Calculated properties

| crystal | space group | theory | result |
|---|---|---|---|
| BaSmAuTe3 | Cmcm | r2SCAN+rVV10 | formation energy per atom -1.47 eV per atom |
| CsK2TiBr6 | P1 | r2SCAN+U+rVV10 | c-axis electron effective mass 19 m_e; me* at 19° from the (010) plane normal 34 m_e |
| AlZnAu4Sc2 | R-3m | r2SCAN | reflectivity (450 nm) 37 %; reflectivity (550 nm) 54 %; reflectivity (633 nm) 67 %; reflectivity (650 nm) 70 % |
| Mo2BaK2O8 | R-3m | r2SCAN shifted to the HSE06 gap | E_onset (direct absorption, α = 1/μm) 6.13 eV; computed optical absorption onset relative to Eg 0.15 eV; E_onset (direct absorption, α = 10/μm) 6.15 eV; linear absorption coefficient (direct transitions, 589 nm) 0.00 per μm; limiting efficiency of a 0.5-micrometre-thick solar cell based on the direct absorption spectrum 0.0 % |
| NpIn2SrF8 | Pmmm | r2SCAN | effective hole mass parallel to a 1.2 m_e; hole effective mass along the b axis 1.4 m_e; hole effective mass along [001] 1.6 m_e |
| MnYbNaO3 | Cmcm | r2SCAN+U | in-plane electron effective mass 38 m_e; density of states effective mass for electrons 20 m_e; effective density of states in the conduction band at room temperature 2.3e+21 cm⁻³; energy of the next same-spin conduction band above the lowest conduction band 0.00 eV; hole mass 6.1 m_e; effective hole mass in the layer plane 5.8 m_e |
| RbAuBr3 | C2/m | r2SCAN+rVV10 | band gap pressure coefficient -293 meV/GPa; computed dE_g/d ln V 5.30 eV; computed hydrostatic deformation potential of the lowest direct gap (dE/d ln V) 5.23 eV; bulk modulus 18.1 GPa |
| RhCoCa2N2 | Pmmm | r2SCAN | formation energy per atom -0.71 eV per atom |
| K3YbS3O12 | Cc | r2SCAN | Yb atomic magnetic moment μ(Yb) 0.93 μ_B |
| Nb3Ta | Fm-3m | r2SCAN | density of states at the Fermi level with spin-orbit coupling 1.39 per eV per atom; cohesive energy with SOC 6.64 eV per atom |
| Na2CsSb | Pmmn | r2SCAN+rVV10 | ⟨V_Bader⟩(Cs) 48.5 Å³; ⟨V_Bader⟩(Na) 12.9 Å³; ⟨V_Bader⟩(Sb) 77.8 Å³ |
| Sn3GaMg4 | Pmm2 | r2SCAN | real part of the dielectric constant at a wavelength of 633 nm 7.6; imaginary part of the relative permittivity at 633 nm 32 |
| HfMnBa2Se5 | Cmc21 | r2SCAN+rVV10 | separation of the two highest valence bands in the VBM spin channel 0.00 eV |
| InZn2Pd8 | C2/m | r2SCAN | interband imaginary permittivity ε″ at 3 eV 11; interband imaginary permittivity ε″ at 5 eV 5.6 |
| ZrMn2 | P63/mmc | r2SCAN | ⟨V_Bader⟩(Zr) 16.2 Å³; ⟨V_Bader⟩(Mn) 16.8 Å³ |
| TiTl3Cl6 | P21/c | r2SCAN+U+rVV10 | formation energy per atom -1.47 eV per atom |
| Tl5I2Cl3 | C2/m | r2SCAN+rVV10 | Vzz at the I nucleus -1.82 ×10²¹ V/m²; asymmetry parameter of the electric field gradient at I 0.95; I quadrupolar coupling constant CQ (absolute value) 30.4 MHz; highest-frequency I NQR line 8.09 MHz |
| SrIrGe2 | Cmcm | r2SCAN | Ge quadrupolar coupling constant CQ (absolute value) 35.1 MHz; highest-frequency Ge NQR line 5.72 MHz |
| SnAl2Pd8 | C2/m | r2SCAN | worst-axis ρ0λ 15.0 ×10⁻¹⁶ Ω m² |
| MgB2H6 | P1 | r2SCAN shifted to the HSE06 gap | E_onset (direct absorption, α = 1/μm) 6.59 eV; computed optical absorption onset relative to Eg 0.04 eV; E_onset (direct absorption, α = 10/μm) 6.66 eV; linear absorption coefficient (direct transitions, 589 nm) 0.00 per μm; limiting efficiency of a 0.5-micrometre-thick solar cell based on the direct absorption spectrum 0.0 % |
| Tl2HgUI6 | P1 | r2SCAN+U | saturation magnetization 0.047 T |
| PuAg2Br6 | P21/c | r2SCAN+rVV10 | ⟨V_Bader⟩(Ag) 20.8 Å³; ⟨V_Bader⟩(Pu) 19.1 Å³; ⟨V_Bader⟩(Br) 32.9 Å³ |
| AlZn2La2 | C2/m | r2SCAN | K0 50 GPa |
| Ta2Li2O3F6 | P3121 | HSE06 | computed Eg^dir 5.50 eV; computed E_gap with SO coupling 5.37 eV; computed direct gap Eg,dir with spin-orbit coupling included 5.37 eV |